DFT results

[r2SCAN+rVV10] HfZrTiN3 in No. 44: electronic density of states near the Fermi level (within about 0.2 eV) = 0.385 states/eV per atom
[GGA-PBEsol] rhombohedral RbGeI3 in R3m, -1.5% biaxial strain in the (10-10) plane (remark: doubtful: the gap is so narrow that the bands may be crossed or inverted): computed band gap = 0.11 eV
[LDA] Zr4WC5 in No. 166, (0001) in-plane biaxial strain of +2%: electronic density of states near the Fermi level (within about 0.2 eV) = 0.249 states/eV per atom
[GGA-PBE] Al3BN4 in No. 6: unit cell dimension a = 4.808 Å, unit-cell edge length b = 3.007 Å, lattice parameter c = 5.223 Å, mass density = 3.250 g/cc, mean NN distance = 1.741 Å, conventional unit cell angle β = 90.38 degrees
[GGA-PBE] RbLiTa2O6 in R32, on the lattice of KLiTa2O6: computed band gap = 2.50 eV
[SevenNet-l3i5 (machine-learned potential)] P, 2D sheet, in-plane εxx = εyy = -0.8%: energy difference ΔE with respect to the unstrained lattice = 1.007 meV per atom, average in-plane stress (tensile positive) = -0.552 N/m
[PBE+D3(BJ)] Mo3ReS8 in Imm2, +1.5% uniaxial strain along [100]: computed band gap = 0.00 eV
[CHGNet 0.3.0 (machine-learned potential)] CsRbPtI6 in No. 216: cell volume per atom = 43.2 Å^3/atom
[r²SCAN] rock-salt MgS in No. 225, sheared by +5.4% between the [001] and [110] axes: harmonic average of the effective mass of holes over crystal directions = 0.525 m0, energy difference ΔE with respect to the unstrained lattice = 9.666 meV per atom, τ = 3.261 GPa
[GGA-PBEsol] RbCd4P3 in No. 166: lowest optical phonon frequency at Γ (imaginary shown as negative) = 39.20 cm-1
[PET-OMat-S (machine-learned potential)] HfTiS2Se2 in No. 5: B0 = 8 GPa
[vdW-DF-cx] GeSc4Te7 in No. 164, (0001) in-plane biaxial strain of -1.6%: computed lowest direct bandgap = 1.027 eV
[GGA-PBE] cubic antiperovskite Ca3PbO, at 3 GPa: lowest optical phonon frequency at Γ (imaginary shown as negative) = 102.1 cm-1
[GGA-PBEsol] InGa2AlSb4 in No. 160, (0001) in-plane biaxial strain of +3%: computed band gap = 0.00 eV
[r²SCAN] Ta3SiC4 in No. 215, +1% [001] uniaxial strain: cell volume per atom = 13.2 Å^3/atom
[r²SCAN] Al2AsBi in No. 156: B0 = 57 GPa
[MACE-MPA-0 (machine-learned potential)] Pt2NiCu3 in No. 164, (0001) in-plane biaxial strain of -2%: energy difference ΔE with respect to the unstrained lattice = 12.86 meV per atom, half-trace of the in-plane stress tensor (compression negative) = -8.150 GPa
[MACE-MPA-0 (machine-learned potential)] MgCdCa8Se10 in No. 156: formation energy = -1.69 eV/atom
[rigid-ion Morse (force field)] rhombohedral BaTiO3, -0.5% [0001] uniaxial strain (remark: doubtful): energy difference ΔE with respect to the unstrained lattice = 0.309 meV per atom, uniaxial stress σ (positive in tension) = -1.557 GPa
[PET-OMat-S (machine-learned potential)] Cr4TiVC4 in No. 12: lowest optical phonon frequency at Γ (imaginary shown as negative) = 121.4 cm-1
[HSE06@PBE] GeSi2 in C2/m, +3% uniaxial strain along [100], other dimensions held: computed band gap = 0.85 eV
[MACE-MPA-0 (machine-learned potential)] ZrV2N3 in No. 139 (remark: doubtful: the cell is unstable against strain in DFT): C44 = 17.37 GPa, Poisson's ratio (Hill) = 0.380
[r²SCAN] monoclinic HfO2 in No. 14: computed band gap = 4.59 eV [expt.: band gap 5.7 eV (monoclinic)]
[LDA] ZrAl3 in No. 139, in the TiAl3 lattice: electronic density of states near the Fermi level (within about 0.2 eV) = 0.331 states/eV per atom, average Fermi velocity = 5.827 10⁵ m/s